Computed values

Formula, Space group, System, Theory, Remark, Result
titanium tungsten molybdenum sulfide (TiW2MoS8), P3m1, "+3% uniaxial strain along [11-20], other dimensions held", optB88-vdW, -, total energy per atom referenced to zero strain 10.37 meV/atom; uniaxial stress (tension positive) 5.778 GPa
ordered Ge1.5Si1.5N4, P-6, +1% biaxial strain in the (0001) plane, PBEsol, doubtful, hole effective mass m_h* harmonically averaged over directions 2.810 m_0; total energy per atom referenced to zero strain 3.156 meV/atom
chromium iron ruthenium nitride (Cr2FeRuN), P4/mmm, -1% biaxial strain in the (110) plane, PBEsol, -, DOS within ~0.2 eV of E_F 1.154 states/eV per atom; total energy per atom referenced to zero strain 4.136 meV/atom; average in-plane stress (tensile positive) -6.412 GPa
zirconium tin nitride (ZrSn2N4), P2_1/m, at 5 GPa, PBE, -, volume 16.0 Å³/atom
scandium indium gallium nitride (ScInGaN3), P3m1, -1.6% biaxial strain in the (10-10) plane, HSE06, -, "calculated direct gap E_g,dir 3.110 eV"
B2 W0.5Mo0.5, -, -, WC, -, DOS within ~0.2 eV of E_F 0.516 states/eV per atom
chromium rhenium sulfide (CrReS6), P4/m, -, MACE-MPA-0 (machine-learned potential), -, c11 118.8 GPa; c12 38.76 GPa; c13 49.36 GPa; c33 264.3 GPa; c44 -10.63 GPa
titanium niobium chromium nitride (TiNbCrN3), P3m1, -, PBEsol, -, volume 9.4 Å³/atom